Simulation summary

## Lu5Se4S (I4/mmm)
WC results
remark: doubtful: it includes the strain energy of another functional's geometry
ΔHf: -1.7 eV atom⁻¹

## Cu1 Ga2 Pd1 (P4/mmm)
DFT-PBEsol results
ΔHf: -0.3 eV atom⁻¹

## Hg1 Mg1 Te5 Zn3 (Imm2)
rSCAN results
remark: doubtful: it includes the strain energy of another functional's geometry
ΔHf: -0.6 eV atom⁻¹

## Ga4 Ni1 Pt2 Y1 (R-3m)
DFT-HSE06 results
ΔHf: -0.8 eV atom⁻¹

## Ga2 Hf1 Zr1 (C2)
vdW-DF2 results
remark: doubtful: it includes the strain energy of another functional's geometry
ΔHf: -0.3 eV atom⁻¹

## Au3 Fe3 Mn2 Pt4 (P2/m)
DFT-HSE06 results
remark: doubtful: it includes the strain energy of another functional's geometry
ΔHf: -0.3 eV atom⁻¹

## As1 Bi1 Se3 (R3m)
rVV10 results
ΔHf: -0.2 eV atom⁻¹

## Au1 Ir1 Zr2 (Pmc21)
DFT-r2SCAN results
ΔHf: -0.8 eV atom⁻¹

## Pt3 Se4 Te4 V1 (P3m1), ferromagnetic order
rVV10 results
ΔHf: -0.3 eV atom⁻¹

## Ir1 Ni3 Y4 (I4/mmm)
DFT-r2SCAN results
ΔHf: -0.5 eV atom⁻¹

## Ag1 Hg4 (I4/m)
DFT-PBEsol results
ΔHf: 0.0 eV atom⁻¹

## In7GaAs4Bi4 (Pm)
N12 results
remark: doubtful: it includes the strain energy of another functional's geometry
ΔHf: 0.0 eV atom⁻¹

## Ni1 Pt2 Zr1 (I4/mmm)
RPA@r²SCAN results
remark: doubtful: it includes the strain energy of another functional's geometry
ΔHf: -0.9 eV atom⁻¹

## Au3 Cu2 Ge1 (Cmmm)
DFT-PBEsol results
ΔHf: 0.0 eV atom⁻¹

## Hf2CrSi6 (C222)
BEEF-vdW results
ΔHf: -0.3 eV atom⁻¹

## YAg5Al2 (I4/mmm)
DFT-r2SCAN results
ΔHf: -0.1 eV atom⁻¹